Calculated properties

formula; symmetry; theory; ΔHf [eV per atom]
Ac2ScN3; C2/c; r2SCAN; -1.5
La5Al3Ti3O18; P-1; r2SCAN; -3.6
BaPbSeBrF; P4/nmm; optB86b-vdW; -2.1
YCu16In8B7Se32; P-4; r²SCANh; -0.5
sulvanite-type Cu3TaTe4; -; r²SCAN+rVV10; -0.3
Heusler Ru2MnSi; Fm-3m; r2SCAN; -0.6
Pb2Ta2O7; Cmc21; r²SCAN+rVV10; -2.5
VWO5; Pnma; r2SCAN; -2.4